When ScCl3* + Al* → ScCl2* + AlCl* on the Al/Sc-terminated Al3Sc(111) surface is calculated with rev-vdW-DF2, the TS Sc···Cl distance (bond cleavage) is 4.55 Å, the dTS(Cl-Al), forming bond is 2.20 Å, the imaginary frequency of the transition state (magnitude, rigid slab) is 47 1/cm, the Bader charge on the adsorbate in the transition state (net) is -0.31 e and the zero-point energy contribution to the forward activation barrier is 0.00 eV.